reaction Mo((CH3)3CN)2(C2H5)Cl* → Mo((CH3)3CN)2(C2H4)Cl* + H* on Mo(110); RPBE//rev-vdW-DF2 (remark: this method puts whole depositions too far uphill; a bond is so stretched that an adsorbate may be little more than its pieces); reaction energy with each species adsorbed separately -0.36 eV
splitting of adsorbed SiH3N(C(CH3)(NCH3))(CH3) into surface-bound SiH3 and N,N'-dimethylacetamidinate fragments on the CoSi2(111) face terminated by silicon, Me-amd: N,N'-dimethylacetamidinate; optB88-vdW//rev-vdW-DF2 (remark: not checked against measurements); reaction energy with each species adsorbed separately -0.89 eV
the reaction CH2* → CH* + H* on Si-terminated Mo3Si(110); optB88-vdW//rev-vdW-DF2 (remark: not checked against measurements); reaction energy with each species adsorbed separately 0.41 eV
the reaction RuO(cymene)* → Ru(cymene)* + O* on Ru(10-15), cymene: p-cymene; r2SCAN+rVV10//rev-vdW-DF2 (remark: this method puts whole depositions too far uphill; a bond is so stretched that an adsorbate may be little more than its pieces); reaction energy with each species adsorbed separately -0.74 eV
scission of surface-bound CH2NH into surface-bound CH2 and NH on Ir(111); r2SCAN+rVV10//rev-vdW-DF2 (remark: not checked against measurements); reaction energy with each species adsorbed separately -0.11 eV
amorphous SiO2 with 4.1 OH/nm², reaction O-H* + Hf(NMe2)4 → O-Hf(NMe2)3* + HNMe2 (Hf(NMe2)4 = tetrakis(dimethylamido)hafnium) at a full inhibitor layer of butyltrihydroxysilane (bound by Si(nBu)(OH)3 + H* → SiC4H11O2* + H2O; 2.8 per nm²), less one molecule per cell,, 1.45 nm² supercell; optB88-vdW//r2SCAN+rVV10 (remark: not checked against measurements; one patch of a glass that a learned potential made; the slab has a lower form); adsorbed-product state energy with respect to the isolated reactants -2.86 eV; reaction energy from the separated reactants to the separated products -2.00 eV
scission of surface-bound SiI(CH3)3 into surface-bound SiI(CH3)2 and CH3 on Cu(111); RPBE//rev-vdW-DF2 (remark: not checked against measurements; an adsorbate has partly split); reaction energy with each species adsorbed separately 0.85 eV
CH3CHOH* dissociation to CH2CHOH* + H* at the (110) surface of tungsten; rev-vdW-DF2 (remark: not checked against measurements); reaction energy with each species adsorbed separately -0.67 eV
MoOCl* dissociation to MoCl* + O* over the hexagonal MoSi2(10-11) surface with Si termination; RPBE//rev-vdW-DF2 (remark: this method puts whole depositions too far uphill); reaction energy with each species adsorbed separately -0.44 eV
(2×1)-reconstructed Si0.5Ge0.5(100) with each dimer atom capped by one H, reaction Ge-H* + SiH2Cl2 → Ge-SiH2Cl* + HCl, 1.22 nm² supercell; r2SCAN+rVV10 (remark: not checked against measurements; one random arrangement of the alloy); adsorbed-product state energy with respect to the isolated reactants 0.33 eV; reaction energy from the separated reactants to the separated products 0.53 eV; desorption energy of the gaseous by-product 0.20 eV
Al(CH3)3Br* → Al(CH3)2Br* + CH3* on Al-terminated γ-TiAl(110); optB88-vdW//rev-vdW-DF2 (remark: this method puts whole depositions too far uphill); reaction energy with each species adsorbed separately -0.38 eV
amorphous Al2O3 with 7.2 OH/nm², reaction Mo(CO)6 → Mo(CO)5* + CO at a full inhibitor layer of hexanethiol (bound by HexSH + OH* → C6H13S* + H2O; 4.5 per nm²), less one molecule per cell,, 1.11 nm² supercell; HSE06-D3(BJ)//r2SCAN+rVV10 (remark: not checked against measurements; one patch of a glass that a learned potential made; the slab has a lower form); reaction energy from the separated reactants to the separated products 0.89 eV